{"compound": "In₃BiS₆", "space_group": "C2/m", "method": "r2SCAN+rVV10", "formation energy [eV per atom]": -0.66}
{"compound": "SnGe₂O₆", "space_group": "P4₂/mnm", "method": "DD-r2SCANH with spin-orbit coupling", "excess of the least direct gap over the band gap by DD-r2SCANH [eV]": 0.00}
{"compound": "Mn₂Bi₃SbSeS₇", "space_group": "P2₁/m", "method": "r2SCAN+rVV10", "shear modulus [GPa]": 21, "Young's modulus [GPa]": 55}
{"compound": "Ta₃Sc₆C₈Br", "space_group": "P6₃/mmc", "method": "r2SCAN", "shear modulus [GPa]": 126, "Young's modulus [GPa]": 306}
{"compound": "AcCs₂F₅", "space_group": "Pnma", "method": "r2SCAN", "net magnetic moment [μB per atom]": 0.00}
{"compound": "Al14P8Te9", "space_group": "P21", "system": "(100) surface", "method": "r2SCAN", "surface energy [J/m²]": 0.28}
{"compound": "TaO₂F", "space_group": "P3₁21", "method": "r2SCAN", "density [g/cm³]": 6.44, "energy above competing phases [meV/atom]": -41, "cohesive energy [eV/atom]": 6.91}
{"compound": "GaCo₃Ta₃SiAs", "space_group": "C222", "method": "r2SCAN", "net magnetic moment [μB per atom]": 0.00}
{"compound": "HfTi2WC4", "space_group": "P63/mmc", "method": "r2SCAN", "density [g/cm³]": 9.82, "energy above competing phases [meV/atom]": 40, "cohesive energy [eV/atom]": 7.56, "states at Fermi level [per eV per atom]": 0.05}
{"compound": "Zr₃N₄", "space_group": "C2/m", "method": "r2SCAN", "energy above competing phases [meV/atom]": 14}
{"compound": "Ta₄Mg₃O₁₂F₂", "space_group": "C2/c", "method": "HSE06", "computed band gap [eV]": 5.79}
{"compound": "(103)-oriented Ir₃RuMn₂ surface", "space_group": "P4/mmm", "method": "r2SCAN", "surface energy [J/m²]": 2.40}
{"compound": "(001)-oriented MnRe₇B₁₆ surface", "space_group": "Pmma", "system": "nonmagnetic calculation", "method": "r2SCAN", "surface energy [J/m²]": 2.78}
{"compound": "Hf3Re3N", "space_group": "Fd-3m", "system": "(100) surface", "method": "r2SCAN", "surface energy [J/m²]": 3.08}
{"compound": "Sn₃O₄", "space_group": "P4₂/mbc", "method": "r2SCAN+rVV10", "net magnetic moment [μB per atom]": 0.00}
{"compound": "HfO₂", "space_group": "Pbcn", "method": "r2SCAN", "density [g/cm³]": 9.51, "energy above competing phases [meV/atom]": 27, "cohesive energy [eV/atom]": 7.79, "measured": "HfO2 (phase not stated): cohesive energy 7.98 eV per atom (atomization enthalpy at 298 K, from measured heats, thermochemical cycle); HfO2 (tetragonal, P42/nmc): density 10 g/cm³ (high-temperature form)"}
{"compound": "LaRhGe", "space_group": "P4/nmm", "method": "r2SCAN", "density [g/cm³]": 7.90, "cohesive energy [eV/atom]": 5.35, "states at Fermi level [per eV per atom]": 0.519}
{"compound": "MgBi₂Ac₄O₄", "space_group": "I4/mmm", "method": "r2SCAN", "bulk modulus [GPa]": 72}
{"compound": "NaSrTaSiO6", "space_group": "F-43m", "method": "DD-r2SCANH with spin-orbit coupling", "excess of the least direct gap over the band gap by DD-r2SCANH [eV]": 0.00}
{"compound": "Na12Ag3GaCl16", "space_group": "Im-3m", "method": "r2SCAN+rVV10", "computed band gap [eV]": 2.82}
{"compound": "AlLiC", "space_group": "Pnma", "method": "r2SCAN", "density [g/cm³]": 2.55, "energy above competing phases [meV/atom]": -60, "cohesive energy [eV/atom]": 4.50}
{"compound": "NaGeSi₂As₃", "space_group": "C2/m", "method": "r2SCAN+rVV10", "mean surface energy of the equilibrium shape [J/m²]": 0.37, "share of the equilibrium shape on its main form of face [%]": 31, "flatness of the equilibrium shape": 1.19, "elongation of the equilibrium shape": 2.82, "sphericity of the equilibrium shape": 0.78, "formation energy of a 5 nm particle [eV per atom]": -0.139}
{"compound": "Mg₃Si₂Te₆", "space_group": "P-31c", "method": "r2SCAN+rVV10, with faces that a learned potential relaxed and DFT didn't", "formation energy of a 5 nm particle, from slabs that a learned potential relaxed and DFT didn't [eV per atom]": -0.513}
{"compound": "(11-20)-oriented AlBe₃CuO₅ surface", "space_group": "P6₃mc", "method": "PBEsol", "ionization potential [eV]": 4.64}
{"compound": "InGaO3", "space_group": "R3c", "method": "r2SCAN", "shear modulus [GPa]": 81, "Young's modulus [GPa]": 213}
{"compound": "Zr₂Si₂AsS", "space_group": "P4/nmm", "method": "r2SCAN", "mean surface energy of the equilibrium shape [J/m²]": 0.84, "share of the equilibrium shape on its main form of face [%]": 59, "flatness of the equilibrium shape": 2.99, "elongation of the equilibrium shape": 1, "sphericity of the equilibrium shape": 0.75, "formation energy of a 5 nm particle [eV per atom]": -0.950}
{"compound": "TaAlCaSrO₆", "space_group": "F-43m", "method": "r2SCAN", "formation energy [eV per atom]": -3.34}
{"compound": "(301)-oriented WNaO₃ surface", "space_group": "Im-3", "method": "r2SCAN", "surface energy [J/m²]": 1.23}
{"compound": "La₃SbO₇", "space_group": "Cmcm", "method": "HSE06", "computed band gap [eV]": 4.62}
{"compound": "InPF₆", "space_group": "R-3", "method": "r2SCAN", "bulk modulus [GPa]": 19}
{"compound": "IrMnHf₂", "space_group": "P4/mmm", "system": "O interstitial (Oᵢ)", "method": "r2SCAN", "binding energy of one added O atom [eV]": 4.12, "volume that one added O atom takes up [Å³]": 4.7, "change of the cell's net moment with one O atom added [μB]": 0.00}
{"compound": "Ti₃CuS₆", "space_group": "R3m", "method": "r2SCAN", "formation energy [eV per atom]": -1.32}